r²SCAN gives a (001) slab of Ti2CN (Pmmn) (12.0 Å film) (remark: doubtful: it includes the strain energy of another functional's geometry) a surface energy per unit area of 3.96 J/m^2.
PET-MAD-S 1.6 (machine-learned potential) gives the (100) surface of PdSeS (Pca21) (11.4 Å film) a surface energy per unit area of 0.75 J/m^2.
PET-OMat-S (machine-learned potential) predicts that a (100) slab of TaMnSi4 (C2/m) (11.7 Å film) has a surface energy per unit area of 1.36 J/m^2.
PBEsol gives the (001) surface of Pb3Se2Te (Immm) (19.8 Å film) a surface energy per unit area of 0.45 J/m^2.
PBEsol+D3(BJ) gives a (11-20) slab of InAl2NP2 (P3m1) (5.6 Å film) (remark: doubtful: it includes the strain energy of another functional's geometry) a surface energy per unit area of 0.85 J/m^2.
r2SCAN+SOC predicts that the (100) surface of VWN2 (Imm2) (5.6 Å film) (remark: doubtful: it includes the strain energy of another functional's geometry) has a surface energy per unit area of 2.85 J/m^2.
PBEsol gives a (010) slab of Pb3S2Se (Immm) (9.0 Å film) a surface energy per unit area of 0.29 J/m^2.
PBEsol predicts that a (001) slab of galena (lead sulfide) (15.1 Å film) (remark: doubtful: it includes the strain energy of another functional's geometry) has a surface energy per unit area of 0.26 J/m^2.
SevenNet-0 (machine-learned potential) predicts that a (111) slab of PdMg3 (Pm-3m) (9.6 Å film) has a surface energy per unit area of 0.67 J/m^2.
r²SCAN gives the (010) surface of TiW (Cmmm) (11.3 Å film) a surface energy per unit area of 2.60 J/m^2.
revPBE+D3(BJ) predicts that a (100) slab of SrAg2As2 (P4/nmm) (11.0 Å film) has a surface energy per unit area of 1.22 J/m^2.
MACE-MPA-0 (machine-learned potential) predicts that a (001) slab of ZrTa2C3 (I4/mmm) (13.5 Å film) has a surface energy per unit area of 2.09 J/m^2.
MACE-MPA-0 (machine-learned potential) predicts that a (100) slab of ordered Zr0.5Ti0.5O2 (Pmma) (9.7 Å film) has a surface energy per unit area of 0.70 J/m^2.
r²SCAN predicts that a (100) slab of Ir2NiSi6 (I4/mmm) (5.9 Å film) (remark: doubtful: it includes the strain energy of another functional's geometry) has a surface energy per unit area of 1.49 J/m^2.
PBE predicts that a (001) slab of MoCr2Ge6 (C222) (6.7 Å film) (remark: doubtful) has a surface energy per unit area of 1.28 J/m^2.
optB88-vdW gives a (010) slab of Ga2AlAs3 (Imm2) (12.2 Å film) (remark: doubtful: it includes the strain energy of another functional's geometry) a surface energy per unit area of 0.71 J/m^2.
LAK gives a (100) slab of perovskite calcium manganite (Pnma) (7.9 Å film) (remark: not the ground state; doubtful: it includes the strain energy of another functional's geometry) a surface energy per unit area of 1.35 J/m^2.
PBE gives a (010) slab of PtNiGeSi (P21/m) (3.6 Å film) a surface energy per unit area of 1.00 J/m^2.
PET-OMat-S (machine-learned potential) predicts that a (001) slab of B1 scandium nitride (11.3 Å film) has a surface energy per unit area of 1.16 J/m^2.
PBE gives a (11-20) slab of Ga5P2As2Sb (R3m) (4.1 Å film) a surface energy per unit area of 0.40 J/m^2.
rSCAN gives a (100) slab of Zn3SSe2 (Cmc21) (5.9 Å film) (remark: doubtful: it includes the strain energy of another functional's geometry) a surface energy per unit area of 0.43 J/m^2.
LDA predicts that a (001) slab of sodium hexafluoroarsenate (NaAsF6) (Fm-3m) (4.0 Å film) (remark: doubtful: it includes the strain energy of another functional's geometry) has a surface energy per unit area of 0.14 J/m^2.
PBE predicts that the (11-20) surface of ScAl2P3 (P-6m2) (7.3 Å film) has a surface energy per unit area of 0.86 J/m^2.
PBE predicts that the (11-20) surface of CoPt2NiSi2 (R3m) (3.9 Å film) has a surface energy per unit area of 1.72 J/m^2.